SiSe2 (I-42d), interstitial Se, in the growth that favours it most / r2SCAN+rVV10 with HSE06 band edges (remark: further charges may be stable) / formation energy at the VBM for charge state +3: 0.95 eV / formation energy at the VBM for charge state +2: 0.58 eV / formation energy at the VBM for charge state +1: 0.86 eV / formation energy at the VBM for charge state 0: 1.25 eV / formation energy at the VBM for charge state -1: 4.23 eV / formation energy at the VBM for charge state -2: 7.18 eV
InTa(PO4)2(SO4) (Cc), O vacancy, site 4a at 0.44 0.45 0.36, in the growth that favours it most / r2SCAN with HSE06 band edges (remark: further charges may be stable) / formation energy at the VBM for charge state +2: -3.71 eV / formation energy at the VBM for charge state +1: 0.17 eV / formation energy at the VBM for charge state 0: 2.32 eV
C19H9F6O3P (R-3c, #167), vacant O site (VO), in equilibrium with the phases into which the crystal would decompose / r2SCAN+rVV10 with HSE06 band edges / formation energy at the VBM for charge state 0: 0.72 eV / formation energy at the VBM for charge state -1: 3.42 eV
monoclinic sodium antimony disulfide, Te substituting for Sb (TeSb), in the growth that favours it most / r2SCAN with HSE06 band edges / formation energy at the VBM for charge state +1: -0.13 eV / formation energy at the VBM for charge state 0: 0.66 eV / formation energy at the VBM for charge state -1: 0.99 eV